Lu₂MoO₆ (C2/c, no. 15) / r²SCAN / density: 8.21 g/cc / E_hull (compound itself excluded from the hull): -31 meV/atom / cohesive energy (E_coh): 6.65 eV atom⁻¹
Ni₂Ir₇C (P3̄m1, no. 164) / r²SCAN / density: 19.26 g/cc / cohesive energy (E_coh): 6.54 eV atom⁻¹ / density of states at the Fermi level: 0.877 per eV per atom
YZr₂ (Cmcm, no. 63) / r²SCAN / density: 5.73 g/cc / cohesive energy (E_coh): 5.09 eV atom⁻¹ / density of states at the Fermi level: 0.871 per eV per atom
PdPt2B (Cmcm), no spin / r²SCAN / density: 15.91 g/cc / cohesive energy (E_coh): 5.64 eV atom⁻¹ / density of states at the Fermi level: 0.393 per eV per atom
RbBa₃S₄ (Pm3̄m, no. 221) / r²SCAN / density: 3.85 g/cc / E_hull (compound itself excluded from the hull): 171 meV/atom / cohesive energy (E_coh): 4.26 eV atom⁻¹ / density of states at the Fermi level: 0.88 per eV per atom
PbSnS₂ (Pmc2₁, no. 26) / rev-vdW-DF2 / density: 6.26 g/cc / E_hull (compound itself excluded from the hull): 22 meV/atom / density of states at the Fermi level: 0.01 per eV per atom [observed: PbSnS2 (teallite, Pnma): density = 6.36 g/cm³]
Ca2Pb4Se3Br6 (P-3m1) / r²SCAN+rVV10 / density: 5.70 g/cc / E_hull (compound itself excluded from the hull): 14 meV/atom / cohesive energy (E_coh): 3.64 eV atom⁻¹
V₇Pt (I4/mmm, no. 139) / r²SCAN / density: 8.59 g/cc / cohesive energy (E_coh): 5.07 eV atom⁻¹ / density of states at the Fermi level: 0.65 per eV per atom